We ran DFT-HSE06 on the BeSiAsP (110) surface (I212121, no. 24) (BeSiAs2-terminated, with BeSiP2 beneath, from the bulk band edges) and found that its electron affinity is 4.23 eV. We ran DFT-r2SCAN on a random solid solution of MgW0.5Mo0.5O4 (P2/c, no. 13) and found that its mixing energy is -0.1 meV/atom, its interaction parameter is -0.002 eV per shared site, its density is 5.79 g/cm³ and its volume above Vegard's law is 0.0 %. We ran DFT-r2SCAN on a (001) slab of MgPt5As (magnesium platinum arsenide) (P4/mmm, no. 123) (terminated by a half-occupied layer of As, with 2 Pt beneath) and found that its work function is 5.20 eV. When S at the O position in AuOF (R-3, no. 148) (chemical potentials set by the host's decomposition products) is calculated with r²SCAN with HSE06 band edges, the formation energy with Fermi level in mid gap is 4.16 eV. We ran PBE0 on a Sc–Sr defect pair (Sc_Hf–Sr_Hf) in HZO (Pc, no. 7) (chemically ordered alloy) and found that its transition level above valence band (0/-1) is 1.25 eV and its transition level above valence band (-1/-3) is 1.98 eV. We ran DFT-r2SCAN on the (111) surface of V6GaSi (Pm-3) (ending in Si over 3 V) and found that its work function is 4.19 eV. When the (201) surface of Mg3ZnO4 (Cmmm) (ending in Mg3ZnO4 over Mg3ZnO4) is calculated with DFT-r2SCAN, the surface energy is 1.02 J/m2. When Mg at the Y position in SrYF5 (strontium yttrium fluoride) (C2/c, no. 15) is calculated with r²SCAN with HSE06 band edges (remark: further charges may be stable), the emission width at 300 K (electron capture at charge 0) is 1.00 eV. We ran DFT-r2SCAN on a (010) slab of NaCuZr2F11 (sodium copper zirconium fluoride) (P-1, no. 2) (F-terminated, with NaF and F beneath, from the bulk band edges) and found that its ionization energy is 6.40 eV. We ran DD-RSH-CAM on an O vacancy in Ga3AlO6 (gallium aluminum oxide) (R-3, no. 148) (18f lattice site located at 0.01, 0.7, 0.12) (remark: further charges may be stable) and found that its transition level above valence band (+2/0) is 4.45 eV and its transition level below conduction band (+2/0) is 2.31 eV. We ran r²SCAN+rVV10 with HSE06 band edges on antisite Sn on the O sublattice in antiperovskite Sr3SnO (Pm-3m, no. 221) (growth conditions giving the lowest defect formation energy) (remark: further charges may be stable) and found that its formation energy with Fermi level at valence band top (charge +2) is 4.76 eV, its formation energy with Fermi level at valence band top (charge -1) is 4.46 eV and its formation energy with Fermi level at valence band top (charge -2) is 4.82 eV. When the Sm(SeO3)Cl (010) surface (Pnma, no. 62) (O-terminated, with SmSeOCl beneath) is calculated with DFT-r2SCAN, the surface energy is 0.45 J/m2. When H migration by the interstitial mechanism in Y2O3 (bixbyite, charge +1) is calculated with DFT-r2SCAN (remark: this method missed its lab check), the migration barrier (in all three dimensions) is 0.93 eV. When a neutral Ir vacancy in Ca2Ir2B (Immm) (Ir-rich) is calculated with DFT-r2SCAN, the unrelaxed formation energy is 2.25 eV and the change of net moment is 0.0 μB. We ran r²SCAN with HSE06 band edges on Cl on O's site in Bi12GeO20 (I23) (site 8c at 0.3 0.3 0.3) (remark: further charges may be stable) and found that its unpaired electrons (charge +1) is 0.00 and its unpaired electrons (charge 0) is 1. We ran DFT-r2SCAN on the CuBS2 (001) surface (P21, no. 4) (CuS-terminated, with B beneath, from the bulk band edges) and found that its ionization energy is 5.33 eV. When UOICl (R3m) is calculated with r²SCAN+rVV10, the exfoliation energy is 14.8 meV/Å², the exfoliation energy is 49 meV/atom and the exfoliation energy from a better stacking is 15.0 meV/Å². When a Mg–H defect pair (Mg_C–H_i) in diamond (carbon) is calculated with DFT-r2SCAN (remark: at or just beyond a band edge in HSE06), the transition level above valence band (+2/+1) is -0.49 eV. We ran r²SCAN+rVV10 with HSE06 band edges on N on Se's site in Mg2TeSe (P3m1) (remark: further charges may be stable) and found that its unpaired electrons (charge 0) is 1 and its unpaired electrons (charge -1) is 0.00. We ran DFT-HSE06 on a (10-14) slab of Ba6Y2W3O18 (barium yttrium tungsten oxide) (R-3m, no. 166) (Ba-terminated, with O beneath, from the bulk band edges) and found that its electron affinity is 1.28 eV. We ran DFT-HSE06 on the titanium trisulfide (10-1) surface (P21/m, no. 11) (terminated by a half-occupied layer of S, with Ti, a half-occupied layer of S and S beneath, from the bulk band edges) and found that its ionization energy is 5.61 eV. We ran DFT-r2SCAN on a (010) slab of Ca5Cu6O12 (calcium copper oxide) (P2/c, no. 13) (terminated by 3 Ca (out of 5 Ca), with 4 O, Cu6O4, 4 O, 5 Ca, 2 O and 2 O beneath and, on the other side, terminated by 2 Ca (out of 5 Ca), with 2 O and 2 O beneath) (remark: The ionisation energy lies outside the usual range, so it may be wrong) and found that its mean surface energy is 1.17 J/m² and its mean tensile surface stress averaged over directions is -0.1 N/m. When a C vacancy in C20H14O2 (P-1, no. 2) (Wyckoff position 2i (0.25, 0.27, 0.47)) is calculated with r²SCAN+rVV10 with HSE06 band edges, the unpaired electrons (charge +1) is 1 and the unpaired electrons (charge 0) is 0.00. When a Cu vacancy in Ba2Cu2Cd2S5 (barium copper cadmium sulfide) (C2/m, no. 12) (growth conditions giving the lowest defect formation energy) is calculated with r²SCAN with HSE06 band edges (remark: further charges may be stable), the formation energy with Fermi level at valence band top (charge +1) is 1.47 eV, the formation energy with Fermi level at valence band top (charge 0) is 0.93 eV and the formation energy with Fermi level at valence band top (charge -1) is 1.14 eV. We ran DFT-r2SCAN on the Zr2SbP (0001) surface (P63/mmc, no. 194) (Zr-terminated, with P beneath and, on the other side, Sb-terminated, with Zr beneath) and found that its mean surface energy is 2.06 J/m² and its mean tensile surface stress averaged over directions is 3.4 N/m. We ran DFT-r2SCAN on the beta-molybdenum monoboride (111) surface (Cmcm, no. 63) (B-terminated, with Mo beneath) and found that its surface energy is 2.63 J/m2. We ran r²SCAN+rVV10 with HSE06 band edges on a H interstitial defect in Rb2Pt3S4 (rubidium platinum sulfide) (Fmmm, no. 69) and found that its transition level above valence band (+1/0) is 1.50 eV, its transition level below conduction band (+1/0) is 0.87 eV, its transition level above valence band (0/-1) is 2.28 eV and its transition level below conduction band (0/-1) is 0.09 eV. When antisite In on the Cu sublattice in CuInGeSe4 (I-4, no. 82) is calculated with DD-RSH-CAM (remark: further charges may be stable), the transition level above valence band (+2/0) is 1.63 eV and the transition level below conduction band (+2/0) is 0.56 eV. We ran DFT-r2SCAN on a (100) slab of SnRuTe (tin ruthenium telluride) (P21/c, no. 14) (Te-terminated, with Ru beneath) and found that its outer atoms move out from slab middle (Te) is 0.10 Å. When CoSi3P3 (P21, no. 4) is calculated with DFT-r2SCAN, the energy above hull is 0.0 meV/atom, the cohesive energy is 4.45 eV/atom and the density is 3.65 g/cm³. We ran r²SCAN with HSE06 band edges on Ag vacancy in AgMg2InS4 (I-42m) (remark: further charges may be stable) and found that its transition level above valence band (0/-1) is 0.56 eV and its transition level below conduction band (0/-1) is 2.26 eV. When Ce on Zn's site in MgZn7O8 (P3m1) (site 1b at 1/3 2/3 0.5, in the growth that favours it most) is calculated with r²SCAN with HSE06 band edges (remark: further charges may be stable), the formation energy with Fermi level in mid gap is 0.03 eV.